Calculated properties

With r2SCAN, we obtain for cubic Rh2MnAl (space group Fm-3m) a bulk modulus of 198 GPa.

Calculations on orthorhombic CaCd3O4 (space group Cmmm) with HSE06 yield a net moment of 0.00 μB/atom.

Calculations on BaP2 (space group P21/c) with r²SCAN+rVV10 yield a bulk modulus of 42 GPa.

Calculations on rhombohedral NaCu4Sb2 (space group R-3m) with r²SCAN+rVV10 yield a density of 6.69 g/cm³, an energy above competing phases of 15 meV/atom, a cohesive energy of 3.43 eV/atom and a states at Fermi level of 0.24 per eV per atom.

With r2SCAN, we obtain for the (101) orthorhombic NdRhCu surface (space group Pnma) a surface energy of 1.21 J/m2.

With r2SCAN, we obtain for cubic SrVO3 a spin polarisation of the current, negative for the minority spin of 100 %, a lowest plasma frequency of any direction of 3.27 eV, a highest plasma frequency of any direction of 3.27 eV, a resistivity times mean free path of 19.0 10⁻¹⁶ Ω m², a resistivity times mean free path, along the best axis of 19.0 10⁻¹⁶ Ω m² and a resistivity times mean free path, along the worst axis of 19.0 10⁻¹⁶ Ω m².

Calculations on orthorhombic ScHfSi2 (space group Amm2) with r2SCAN yield an energy of formation of -0.85 eV/atom.

With r²SCAN+U, we obtain for zircon-type calcium chromate a static permittivity of 8.0.

With r²SCANh, we obtain for rhombohedral ordered Ba0.8Sr0.2O (space group R-3m) a computed band gap of 3.29 eV.

Calculations on the (101) trirutile-type nickel antimonate surface with r2SCAN yield a surface energy of 1.58 J/m2.

With PBEsol with the coupling to phonons, we obtain for rhombohedral ThNbC2 (space group R-3m) a Sommerfeld coefficient γ of 5.99 mJ/(mol K²).

Calculations on monoclinic Ti2VO4 (space group C2/c) with r²SCANh yield a net moment of 0.00 μB/atom.